DFT results

r2SCAN + Boltzmann transport with a constant mean free path gives Rb4Au7Sn2 [R-3m, rhombohedral] (after r2SCAN structural relaxation) (remark: this method missed its lab check) a normal Hall coefficient at 295 K (low field along a, negative for n-type conduction) of -4.43 ×10⁻¹⁰ m³/C, a low-field ordinary RH (295 K, H ∥ c) of -29.7 ×10⁻¹⁰ m³/C and an orientationally averaged weak-field ordinary Hall coefficient at 295 K of -12.8 ×10⁻¹⁰ m³/C.
DFT (LDA) predicts that monoclinic P21/c HfO2 with 6.25% Si substitution on the cation sublattice and 3.12% uncompensated vacancies on the O sublattice (no applied stress, one SQS realization with cell contents Hf30Si2O62) (remark: not checked against measurements) has an energy relative to the polar orthorhombic Pca2_1 phase of -59.0 meV per formula unit.
r2SCAN + Boltzmann transport with a constant mean free path predicts that Y2Cu2In [P4/mbm, tetragonal] (after r2SCAN structural relaxation) (remark: this method missed its lab check) has a normal Hall coefficient at 295 K (low field along a, negative for n-type conduction) of 0.887 ×10⁻¹⁰ m³/C, a low-field ordinary RH (295 K, H ∥ c) of 2.05 ×10⁻¹⁰ m³/C and an orientationally averaged weak-field ordinary Hall coefficient at 295 K of 1.27 ×10⁻¹⁰ m³/C.
scalar-relativistic r2SCAN gives an isolated system of one neutral zinc atom and one neutral niobium atom (lowest-energy state found, classical scattering from the repulsive branch, Nb incident on Zn at rest, as a function of laboratory energy) (remark: not checked against measurements) a Sn at 242 eV of 482 eV Å², a Sn at 726 eV of 891 eV Å², a Sn at 2421 eV of 1650 eV Å² and a Sn at 7263 eV of 2660 eV Å².